Crystal; Symmetry; Case; Theory; Remark; Result
SnWO4; Pnna; electrons; HSE06 with spin–orbit coupling; -; "thermoelectric power (TEP) at 900 K with doping of 1e+18 per cubic centimetre -721 μV K⁻¹; thermoelectric power (TEP) at 900 K with doping of 1e+19 per cubic centimetre -523 μV K⁻¹; thermoelectric power (TEP) at 900 K with doping of 1e+20 per cubic centimetre -325 μV K⁻¹; thermoelectric power (TEP) at 900 K with doping of 1e+21 per cubic centimetre -133 μV K⁻¹"
Sr2ZrO4; Pbam; negative charge carriers (e⁻); HSE06 with spin–orbit coupling; -; "thermoelectric power (TEP) at 900 K with doping of 1e+18 per cubic centimetre -611 μV K⁻¹; thermoelectric power (TEP) at 900 K with doping of 1e+19 per cubic centimetre -414 μV K⁻¹; thermoelectric power (TEP) at 900 K with doping of 1e+20 per cubic centimetre -224 μV K⁻¹; thermoelectric power (TEP) at 900 K with doping of 1e+21 per cubic centimetre -84 μV K⁻¹"
C5H12CuIN2S; P-1; negative charge carriers (e⁻); r2SCAN with spin–orbit coupling; -; "thermoelectric power (TEP) at 900 K with doping of 1e+18 per cubic centimetre -757 μV K⁻¹; thermoelectric power (TEP) at 900 K with doping of 1e+19 per cubic centimetre -559 μV K⁻¹; thermoelectric power (TEP) at 900 K with doping of 1e+20 per cubic centimetre -361 μV K⁻¹; thermoelectric power (TEP) at 900 K with doping of 1e+21 per cubic centimetre -168 μV K⁻¹"
YSbF8; P21/m; electrons; HSE06 with spin–orbit coupling; -; "thermoelectric power (TEP) at 900 K with doping of 1e+18 per cubic centimetre -623 μV K⁻¹; thermoelectric power (TEP) at 900 K with doping of 1e+19 per cubic centimetre -425 μV K⁻¹; thermoelectric power (TEP) at 900 K with doping of 1e+20 per cubic centimetre -233 μV K⁻¹; thermoelectric power (TEP) at 900 K with doping of 1e+21 per cubic centimetre -77 μV K⁻¹"
Sr4HfTi3O12; Cmmm; negative charge carriers (e⁻); r2SCAN with spin–orbit coupling; -; "thermoelectric power (TEP) at 900 K with doping of 1e+18 per cubic centimetre -645 μV K⁻¹; thermoelectric power (TEP) at 900 K with doping of 1e+19 per cubic centimetre -447 μV K⁻¹; thermoelectric power (TEP) at 900 K with doping of 1e+20 per cubic centimetre -253 μV K⁻¹; thermoelectric power (TEP) at 900 K with doping of 1e+21 per cubic centimetre -114 μV K⁻¹"
BaB2O4; R-3c; holes; HSE06 with spin–orbit coupling; -; "thermoelectric power (TEP) at 900 K with doping of 1e+18 per cubic centimetre 772 μV K⁻¹; thermoelectric power (TEP) at 900 K with doping of 1e+19 per cubic centimetre 574 μV K⁻¹; thermoelectric power (TEP) at 900 K with doping of 1e+20 per cubic centimetre 375 μV K⁻¹; thermoelectric power (TEP) at 900 K with doping of 1e+21 per cubic centimetre 173 μV K⁻¹"
Aurivillius-phase BaBi2Ta2O9; I4/mmm; p-type carriers; r2SCAN with spin–orbit coupling; -; "thermoelectric power (TEP) at 900 K with doping of 1e+18 per cubic centimetre 784 μV K⁻¹; thermoelectric power (TEP) at 900 K with doping of 1e+19 per cubic centimetre 586 μV K⁻¹; thermoelectric power (TEP) at 900 K with doping of 1e+20 per cubic centimetre 388 μV K⁻¹; thermoelectric power (TEP) at 900 K with doping of 1e+21 per cubic centimetre 197 μV K⁻¹"
ZnCN2; I-42d; p-type carriers; r2SCAN with spin–orbit coupling; -; "thermoelectric power (TEP) at 900 K with doping of 1e+18 per cubic centimetre 823 μV K⁻¹; thermoelectric power (TEP) at 900 K with doping of 1e+19 per cubic centimetre 624 μV K⁻¹; thermoelectric power (TEP) at 900 K with doping of 1e+20 per cubic centimetre 426 μV K⁻¹; thermoelectric power (TEP) at 900 K with doping of 1e+21 per cubic centimetre 229 μV K⁻¹"
Ag5VS4F2; Amm2; p-type carriers; r2SCAN with spin–orbit coupling; The undoped crystal's own electrons and holes change the coefficient by 10 μV/K or more up to 10¹⁹ per cm³ at 600 K and up to 10²⁰ at 900 K, and the second set's often at heavier doping and lower temperature too. Those values hang on the gap, and on giving electrons and holes the same relaxation time. r2SCAN usually makes a gap too narrow. HSE06 gives these bands a gap of 1.10 eV; "thermoelectric power (TEP) at 900 K with doping of 1e+18 per cubic centimetre 30 μV K⁻¹; thermoelectric power (TEP) at 900 K with doping of 1e+19 per cubic centimetre 107 μV K⁻¹; thermoelectric power (TEP) at 900 K with doping of 1e+20 per cubic centimetre 323 μV K⁻¹; thermoelectric power (TEP) at 900 K with doping of 1e+21 per cubic centimetre 175 μV K⁻¹"
NiO2; R-3m; holes; r2SCAN+U with spin–orbit coupling; The undoped crystal's own electrons and holes change the coefficient by 10 μV/K or more up to 10¹⁸ per cm³ at 900 K, and the second set's often at heavier doping and lower temperature too. Those values hang on the gap, and on giving electrons and holes the same relaxation time. HSE06 gives these bands a gap of 2.56 eV; "thermoelectric power (TEP) at 900 K with doping of 1e+18 per cubic centimetre 850 μV K⁻¹; thermoelectric power (TEP) at 900 K with doping of 1e+19 per cubic centimetre 686 μV K⁻¹; thermoelectric power (TEP) at 900 K with doping of 1e+20 per cubic centimetre 488 μV K⁻¹; thermoelectric power (TEP) at 900 K with doping of 1e+21 per cubic centimetre 290 μV K⁻¹"
Cs2H6TeO6Cl2; P21/c; negative charge carriers (e⁻); HSE06 with spin–orbit coupling; -; "thermoelectric power (TEP) at 900 K with doping of 1e+18 per cubic centimetre -602 μV K⁻¹; thermoelectric power (TEP) at 900 K with doping of 1e+19 per cubic centimetre -404 μV K⁻¹; thermoelectric power (TEP) at 900 K with doping of 1e+20 per cubic centimetre -213 μV K⁻¹; thermoelectric power (TEP) at 900 K with doping of 1e+21 per cubic centimetre -48 μV K⁻¹"
ordered Ga0.75Al0.25N; P-43m; negative charge carriers (e⁻); r2SCAN with spin–orbit coupling; -; "thermoelectric power (TEP) at 900 K with doping of 1e+18 per cubic centimetre -448 μV K⁻¹; thermoelectric power (TEP) at 900 K with doping of 1e+19 per cubic centimetre -254 μV K⁻¹; thermoelectric power (TEP) at 900 K with doping of 1e+20 per cubic centimetre -97 μV K⁻¹"